Computed values

| formula | system | method | remark | ¹⁷O isotropic hyperfine coupling constant [MHz] | anisotropic ¹⁷O hyperfine coupling constant b (A∥ = a + 2b) [MHz] | C<sub>Q</sub>(¹⁷O) [MHz] | Voronoi spin population of the atom [electrons] |
|---|---|---|---|---|---|---|---|
| monoclinic HfO<sub>2</sub> | Cu–Sc defect pair (Cu<sub>i</sub>–Sc<sub>Hf</sub>), charge -1, spin 1/2, about C1 symmetry, nucleus: O with 4 Hf at 2.12 to 2.30 Å, 2.9 Å from the atom with the most spin | DD-PBE0 on HSE06 geometries | this charge is never the stable one | -14.4 | -7.47 | -0.45 | 0.067 |